Simulation summary

Formula	Space group	System	Theory	Remark	Result
N DB with two Si back bonds near the Si₃N₄/(001) Si interface	-	4.4 Å into the amorphous Si3N4 from interface 1, total charge 0, reaction: N• + H2 → N-H + H	r²SCAN+rVV10 + transition-state theory with a kT/h prefactor	one path at one site in one model; the products have a lower arrangement; not checked against measurements	zero-point-corrected log10 of the reverse reaction rate in s⁻¹ at 125 °C 8.7; zero-point-corrected log10 of the reverse reaction rate in s⁻¹ at 400 °C 10.6
In4 cluster adsorbed on clean MgO(100)	-	adsorption only, no surface reaction	HSE06+D3(BJ)//r²SCAN+rVV10	the same calculation in r2SCAN+rVV10 missed its lab check	energy of the heaped or upright form less the flat-lying form 1.14 eV
wurtzite ZnO	-	(0001) film at +2% biaxial strain, single domain	DFT (PBEsol)	not checked against measurements	elastic stiffness constant C11 197 GPa; elastic stiffness constant C12 113 GPa; elastic stiffness constant C13 101 GPa; elastic stiffness constant C33 179 GPa; elastic stiffness constant C44 40 GPa
α-cristobalite SiO₂(101) with a single-silanol density of 4.9 nm⁻²	-	band of the bend of OH bonded to Si (one mode per cell) at the reacting site after the step O-H* + GaMe3 → O-GaMe2* + CH4, cell area 1.6 nm²	DFT (PBEsol)	such values missed their lab check in r2SCAN+rVV10; the product may have lower forms	harmonic vibrational frequency 1027 cm⁻¹
Si₃₆N₂₂C₂₈H₅₄ model of a-SiCN:H at 39 at% H	-	one Ar atom, bottleneck geometry for a single cell: centre to nearest atom of the empty glass 2.05 Å, shortest guest–glass separation Ar···H 2.21 Å	r²SCAN+rVV10	not checked against measurements; the glass is a bond-switching model	activation energy for permeation, from the gas phase to the top of the easiest path through the glass 0.60 eV; ETS − E_min for diffusion (TS: highest point of the easiest path through the glass, min: lowest-energy site) 0.75 eV; permeation-barrier zero-point correction ΔE_ZPE 0.02 eV
tetragonal Sc₂MgGa₂	P4/mbm	relaxed using the r2SCAN functional	DFT (r2SCAN)	-	ρ₀λ product along a (constant mean free path approximation) 22.1 ×10⁻¹⁶ Ω m²; ρλ along the c axis at constant λ 11.1 ×10⁻¹⁶ Ω m²; ρλ product (constant mean free path, from the direction-averaged conductivity) 16.7 ×10⁻¹⁶ Ω m²
aqueous cleavage of the Si-O bond of Si(OH)3-OH by NH2OH (by its O)	-	3 extra explicit H2O, [etchant] = 1 M, associative alternative to the lowest pathway found	ωB97M-V/C-PCM//B3LYP-D4	this method missed its lab check; a structure keeps a stray imaginary mode	largest free energy barrier at 25 °C measured from the reactants or any preceding minimum 76.9 kJ mol⁻¹
gas-phase reaction Ga(NEt2) → Ga(NHEt) + C2H4	-	-	PBE0-D3(BJ)	-	magnitude of the imaginary frequency at the transition state 1431 cm⁻¹; breaking C-H bond length in the transition state 1.562 Å; breaking N-C bond length in the transition state 1.495 Å; RTS(N-H) for bond formation 1.222 Å
CHNC adsorbed on the (010) surface of ScSi with mixed Sc/Si termination (lattice parameters c < a < b)	-	-	rev-vdW-DF2	the program warned about an electronic state	net atoms-in-molecules (AIM) charge of the adsorbate -1.48 e; ΔΦ_ads at an area of 1.16 nm² per adsorbate 0.55 eV; highest harmonic vibrational frequency of the adsorbate 2911 cm⁻¹
reaction MoH2Cp2* → MoHCp2* + H* on Mo(110) precovered with 11.4 O per nm²	-	surface cell area 1.75 nm²	r²SCAN+rVV10//rev-vdW-DF2	the same calculation in rev-vdW-DF2 missed its lab check on clean surfaces' barriers; the layer has a lower arrangement that the search missed; the barrier may be far too high, as the path may not begin at the reactant's lowest pose; the layer rearranges into a higher form than its reference, and a lower one may exist; a lower path, on which other bonds change too, may exist	activation barrier relative to the adsorbed reactant 1.84 eV; transition-state energy relative to the gas-phase reactant -0.55 eV
isolated system of one neutral cobalt atom and one neutral iridium atom	-	lowest-lying state found, central collision (b = 0), energy in the centre-of-mass frame	scalar-relativistic Hartree-Fock	not checked against measurements; lacks spin-orbit coupling, which matters here	r_min at 3 eV 1.883 Å; r_min at 10 eV 1.631 Å; r_min at 30 eV 1.355 Å; r_min at 100 eV 1.077 Å
Ir(C₂H₄)₂* → Ir(C₂H₄)* + C₂H₄* step on the Si-terminated IrSi(011) surface, indexed with b < a < c	-	-	RPBE//rev-vdW-DF2	this method puts whole depositions too far uphill	reaction energy at infinite separation of the adsorbed species 0.32 eV
an isolated pair of neutral V and Y atoms	-	lowest electronic state found, relative to the separate atoms	scalar-relativistic CCSD(T)	not checked against measurements	pair interaction energy at an interatomic distance of 0.8 Å 309.4 eV; pair interaction energy at an interatomic distance of 0.9 Å 186.8 eV; pair interaction energy at an interatomic distance of 1 Å 117.5 eV; pair interaction energy at an interatomic distance of 1.1 Å 73.60 eV; pair interaction energy at an interatomic distance of 1.2 Å 46.01 eV; pair interaction energy at an interatomic distance of 1.3 Å 28.49 eV
underdense amorphous InGaZnO₄ of density 5.24 g/cm³	-	O atom (bonded to 2 In and 1 Ga at 1.80 to 2.20 Å), quenched, defect-free, sample ID 7	r²SCAN with semicore states	such values missed their lab check; a learned potential made the glass	¹⁷O C_Q 4.64 MHz
elementary step IrCl(CO)₃* + O* → IrCl(CO)₂* + CO₂* on Ir(111)	-	-	RPBE//rev-vdW-DF2	this method puts whole depositions too far uphill	reaction energy at infinite separation of the adsorbed species -0.42 eV
amorphous indium gallium zinc oxide with an atomic ratio of In:Ga:Zn = 3:1:2	-	O atom (of a hydroxyl; neighbours Ga at 1.91 Å (which has 4 O), Zn at 1.92 Å (4 O); H at 0.988 Å; 0.99 Å from the defect) at interstitial H (charge +1; as a hydroxyl; nearest metals Zn at 2.2 Å, Ga at 2.5 Å, Ga at 2.8 Å, Zn at 2.8 Å and In at 3.0 Å), 1 eV smearing, energy calibration from the experimental ZnO peak position	r²SCAN with a full core hole	such values missed their lab check; a learned potential made the glass	X-ray absorption onset E_onset at the O K edge (0.25 Mb criterion) 533.59 eV; E_centroid (O K-edge XAS, 528–548 eV) 539.46 eV; O K-edge XAS peak position (only peak) 538.3 eV